CuMnSb (space group I4̄m2), -1% (001) biaxial strain | MACE-MPA-0 (machine-learned potential) | volume per atom: 18.9 Å³/atom
Al₄Se₃Te₃ (space group P2/m) | PBE+D3(BJ) | volume per atom: 24.1 Å³/atom